First-principles data

According to GW (G₀W₀@r2SCAN), Ho<sub>2</sub>CF<sub>2</sub> in P-3m1, #164 (remark: 4f levels left out) has a computed smallest valence-to-conduction band separation at the same k-point of 2.37 eV, a Z factor at the valence band edge of 0.75 and a quasi-particle pole strength at the conduction band bottom of 0.79. At the HSE level, Sc<sub>3</sub>BO<sub>6</sub> in Cmc2<sub>1</sub>, #36 shows a computed smallest valence-to-conduction band separation at the same k-point of 5.64 eV and a computed band gap with SOC of 5.63 eV.